DFT results

At the transition-state theory on r2SCAN+rVV10 with PBEsol's prefactor level, a lone Au adatom at a square-microfaceted A step on Ru(0001) (remark: this method missed its lab check on barriers; the slab's magnetism may be an artefact) shows an interlayer mass-transport rate per path, hopping mechanism, downward, at 25 °C of 8.5e+06 s⁻¹, an interlayer mass-transport rate per path, hopping mechanism, downward, at 100 °C of 9.3e+07 s⁻¹, an interlayer mass-transport rate per path, hopping mechanism, downward, at 250 °C of 1.4e+09 s⁻¹ and an interlayer mass-transport rate per path, hopping mechanism, downward, at 400 °C of 6.3e+09 s⁻¹.
At the transition-state theory on r2SCAN+rVV10 with PBEsol's prefactor level, a single Sb adatom at an A step (with a square microfacet) of Pt(111) (remark: this method missed its lab check on barriers; the slab's magnetism may be an artefact) shows an interlayer mass-transport rate per path, hopping mechanism, downward, at 25 °C of 81 s⁻¹, an interlayer mass-transport rate per path, hopping mechanism, downward, at 100 °C of 10000 s⁻¹, an interlayer mass-transport rate per path, hopping mechanism, downward, at 250 °C of 2.5e+06 s⁻¹ and an interlayer mass-transport rate per path, hopping mechanism, downward, at 400 °C of 5.2e+07 s⁻¹.
At the transition-state theory on RPBE with PBEsol's prefactor level, a single Rh adatom at a B step (with a triangular microfacet) of Pd(111) (remark: the same calculation in r2SCAN+rVV10 missed its lab check on barriers; the adatom is metastable, as it's lower once it enters or rearranges the surface; the slab's magnetism may be an artefact) shows an interlayer mass-transport rate per path, hopping mechanism, downward, at 25 °C of 99 s⁻¹, an interlayer mass-transport rate per path, hopping mechanism, downward, at 100 °C of 12000 s⁻¹, an interlayer mass-transport rate per path, hopping mechanism, downward, at 250 °C of 2.7e+06 s⁻¹ and an interlayer mass-transport rate per path, hopping mechanism, downward, at 400 °C of 5.6e+07 s⁻¹.
At the transition-state theory on PBEsol with r2SCAN+rVV10's prefactor level, a lone W adatom at a square-microfaceted A step on Cu(111) (remark: the same calculation in r2SCAN+rVV10 missed its lab check on barriers; the adatom is metastable, as it's lower once it enters or rearranges the surface) shows an interlayer mass-transport rate per path, hopping mechanism, downward, at 25 °C of 3.5e-05 s⁻¹, an interlayer mass-transport rate per path, hopping mechanism, downward, at 100 °C of 0.079 s⁻¹, an interlayer mass-transport rate per path, hopping mechanism, downward, at 250 °C of 520 s⁻¹ and an interlayer mass-transport rate per path, hopping mechanism, downward, at 400 °C of 69000 s⁻¹.
At the transition-state theory on RPBE with r2SCAN+rVV10's prefactor level, an isolated Fe adatom at a close-packed step edge of Au(100) (remark: the same calculation in r2SCAN+rVV10 missed its lab check on barriers) shows an interlayer mass-transport rate per path, hopping mechanism, downward, at 25 °C of 1.4e-05 s⁻¹, an interlayer mass-transport rate per path, hopping mechanism, downward, at 100 °C of 0.047 s⁻¹, an interlayer mass-transport rate per path, hopping mechanism, downward, at 250 °C of 500 s⁻¹ and an interlayer mass-transport rate per path, hopping mechanism, downward, at 400 °C of 86000 s⁻¹.
According to transition-state theory on r2SCAN+rVV10 with PBEsol's prefactor, a lone Al adatom at a square-microfaceted A step on Ti(0001) (remark: this method missed its lab check on barriers) has an interlayer mass-transport rate per path, hopping mechanism, downward, at 25 °C of 1.6e-06 s⁻¹, an interlayer mass-transport rate per path, hopping mechanism, downward, at 100 °C of 0.0089 s⁻¹, an interlayer mass-transport rate per path, hopping mechanism, downward, at 250 °C of 170 s⁻¹ and an interlayer mass-transport rate per path, hopping mechanism, downward, at 400 °C of 39000 s⁻¹.
At the transition-state theory on PBEsol with r2SCAN+rVV10's prefactor level, an isolated Pt adatom at a close-packed step edge of Ir(100) (remark: the same calculation in r2SCAN+rVV10 missed its lab check on barriers) shows an interlayer mass-transport rate per path, hopping mechanism, downward, at 25 °C of 4.7e-10 s⁻¹, an interlayer mass-transport rate per path, hopping mechanism, downward, at 100 °C of 1.1e-05 s⁻¹, an interlayer mass-transport rate per path, hopping mechanism, downward, at 250 °C of 1.0 s⁻¹ and an interlayer mass-transport rate per path, hopping mechanism, downward, at 400 °C of 570 s⁻¹.